{"compound": "Cs2Yb2SbP", "space_group": "P4mm, no. 99", "method": "r2SCAN+rVV10", "formation energy from the elements [eV/atom]": -0.96}
{"compound": "Pt3Cu", "space_group": "R-3m, no. 166", "method": "r2SCAN", "ε_2^inter(3 eV)": 11, "ε_2^inter(5 eV)": 4.7}
{"compound": "Rb2Cr4O13", "space_group": "P21/c, no. 14", "method": "HSE06", "calculated energy gap [eV]": 3.29}
{"compound": "Sr2Au9Zn3", "space_group": "C222", "method": "r2SCAN", "mean Bader charge on strontium atoms [e]": 1.45, "mean Bader charge on gold atoms [e]": -0.50, "mean Bader charge on zinc atoms [e]": 0.54}
{"compound": "ZnPuCl6", "space_group": "P-31m", "method": "r2SCAN+rVV10 shifted to the HSE06 gap", "ordinary-ray index of refraction at a wavelength of 589 nm": 1.85, "refractive index along the c axis at 589 nm": 2.03}
{"compound": "Sr2MgBiSb", "space_group": "Cmc21, no. 36", "method": "r2SCAN+rVV10", "n(Bi 6s) per atom summed over filled states": 1.8, "VBM-referenced center of mass of the occupied Bi 6s partial DOS [eV]": -10.15, "n(Bi 6p) per atom summed over filled states": 4.9, "VBM-referenced center of mass of the occupied Bi 6p partial DOS [eV]": -1.46, "n(Sb 5s) per atom summed over filled states": 1.8, "VBM-referenced center of mass of the occupied Sb 5s partial DOS [eV]": -8.57}
{"compound": "YScPd4Zn2", "space_group": "R-3m, no. 166", "method": "r2SCAN", "V_zz(Zn) [×10²¹ V/m²]": 3.63, "zinc electric field gradient (EFG) asymmetry parameter": 0.00, "magnitude of the Zn quadrupole coupling constant [MHz]": 10.7, "Zn NQR frequency ν_NQR (highest line) [MHz]": 3.21}
{"compound": "La2Pt", "space_group": "Pnma, no. 62", "method": "r2SCAN", "ε_2^inter(0.5 eV)": 82, "ε_2^inter(0.75 eV)": 55, "ε_2^inter(1 eV)": 27, "ε_2^inter(1.25 eV)": 26, "ε_2^inter(1.5 eV)": 28, "ε_2^inter(2 eV)": 18}
{"compound": "C22H27CoO6Ti", "space_group": "P1, no. 1", "method": "r2SCAN+rVV10", "bulk-to-shear modulus ratio": 2.28, "longitudinal acoustic velocity [km/s]": 3.44, "speed of sound (transverse waves) [km/s]": 1.81, "average elastic wave velocity v_m [km/s]": 2.02, "Debye temperature [K]": 285, "theoretical minimum κ_L [W/m-K]": 0.88}
{"compound": "Cu4Au", "space_group": "Immm", "method": "r2SCAN", "smallest copper–copper separation d_min [Å]": 2.50, "closest Cu–Au contact distance [Å]": 2.68}
{"compound": "ZrRh3Si2", "space_group": "C2/m", "method": "r2SCAN", "ε_1 at 633 nm": 3.2, "imaginary dielectric function ε_2(633 nm)": 24}
{"compound": "Li4Y3UTe8", "space_group": "R-3m, no. 166", "method": "r2SCAN+rVV10", "closest Li–Te contact distance [Å]": 3.00, "closest Y–Te contact distance [Å]": 3.08, "closest U–Te contact distance [Å]": 3.13}
{"compound": "HfW2Mn9", "space_group": "R-3m, no. 166", "method": "r2SCAN", "5d-projected local density of states at the Fermi level per eV per hafnium atom": 0.57, "5d-projected local density of states at the Fermi level per eV per tungsten atom": 1.04, "3d-projected local density of states at the Fermi level per eV per manganese atom": 0.77}
{"compound": "Nb6WMo", "space_group": "Amm2, no. 38", "method": "r2SCAN", "closest Nb–Mo contact distance [Å]": 2.78, "smallest niobium–niobium separation d_min [Å]": 2.78, "closest Nb–W contact distance [Å]": 2.79}
{"compound": "SrAgF4", "space_group": "C2/m", "method": "r2SCAN", "bulk-to-shear modulus ratio": 1.99, "longitudinal acoustic velocity [km/s]": 4.19, "speed of sound (transverse waves) [km/s]": 2.30, "average elastic wave velocity v_m [km/s]": 2.56, "Debye temperature [K]": 306, "theoretical minimum κ_L [W/m-K]": 0.79}
{"compound": "Ni2Pd8Al", "space_group": "C2/m, no. 12", "method": "r2SCAN", "formation energy from the elements [eV/atom]": -0.22}